{"compound": "alpha-Al2O3", "space_group": "R-3c", "system": "carbon–carbon defect pair (C_Al–C_O), charge +3, atom: C with 2 O at 1.48 to 1.51 Å, 1 C at 1.49 Å and 1 Al at 2.16 Å, part of the defect", "method": "r2SCAN ΔSCF", "remark": "such values missed their lab check", "initial-state part of the C 1s shift (relative to C on Al's site at charge +1) [eV]": -3.16}
{"compound": "bare Ru(0001)", "system": "C atom (bonded to 3 H and C; one of 2 alike) of intact adsorbed tricarbonyl(2,3-dimethylbutadiene)ruthenium, coverage 0.99 per nm²", "method": "r2SCAN ΔSCF on r2SCAN+rVV10 geometries", "remark": "not checked against measurements; at best metastable, as a reacted form is lower", "initial-state part of the C 1s shift (relative to C bonded to 3 H and C in gaseous Ru(dmbd)(CO)3, after adding the adsorbate-free surface's work function) [eV]": 0.54}
{"compound": "bare TiN (100) substrate", "system": "C atom (bonded to 2 H, N and C; one of 3 alike) of intact adsorbed NEt3, surface concentration Γ = 0.86 nm⁻²", "method": "r2SCAN ΔSCF on r2SCAN+rVV10 geometries", "remark": "not checked against measurements", "initial-state part of the C 1s shift (relative to C bonded to 2 H, N and C in gaseous NEt3, after adding the adsorbate-free surface's work function) [eV]": 0.76}